Compound & System & Functional & Remark & ΔE$_{ads}$ (negative means binding) [eV] \\
\hline
acetylacetone (enol) adsorbed on bare Mo(110) & undissociated, 0.89 molecules/nm² & r²SCAN+rVV10 & this method missed its lab check & -2.92 \\